{"compound": "ordered Hf0.6Zr0.4Se1.2Te0.8", "space_group": "#156", "system": "point defect Ta(Zr) (site 1 of 2), 1-in-6 replacement", "method": "r²SCAN+D3(BJ)", "substitution energy [eV]": 2.27}
{"compound": "perovskite gadolinium nickelate", "space_group": "#62", "system": "(100) face, 8.2 Å thick film", "method": "HSE06 hybrid DFT", "remark": "doubtful: it includes the strain energy of another functional's geometry", "surface energy [J/m²]": 1.19}
{"compound": "Sc5N4", "space_group": "#166", "system": "point defect P(N) (site 1 of 2), P doping level: 6.25%", "method": "DFT-LDA", "density of states within about 0.4 eV of the Fermi level [states/eV per atom]": 0.322}
{"compound": "tetragonal diplatinum silicide", "system": "point defect Cd(Si), 1-in-8 replacement", "method": "r2SCAN meta-GGA", "remark": "doubtful: the cell's symmetry or starting geometry may have kept it from a lower structure", "lattice constant a [Å]": 4.065, "lattice constant c [Å]": 5.742, "change in volume per atom [%]": 2.356}
{"compound": "Bi2Mn2Ba", "space_group": "#139", "system": "(101) face, 8.6 Å thick film", "method": "HSE06 hybrid DFT", "remark": "not the ground state", "theoretical band gap [eV]": 0.00}
{"compound": "LaCaSi2", "space_group": "#63", "system": "(001) face, 16.4 Å thick film", "method": "r2SCAN meta-GGA", "work function [eV]": 3.69}
{"compound": "W4NbTiN6", "space_group": "#25", "system": "neutral point defect V(W) (site 1 of 2), periodic cell with 48 atoms", "method": "DFT (PBEsol)", "density of states within about 0.4 eV of the Fermi level [states/eV per atom]": 0.306}
{"compound": "Ga2Ni4La3", "space_group": "#12", "system": "point defect Cd(Ga), 1-in-6 replacement", "method": "r2SCAN meta-GGA", "density of states within about 0.4 eV of the Fermi level [states/eV per atom]": 0.745}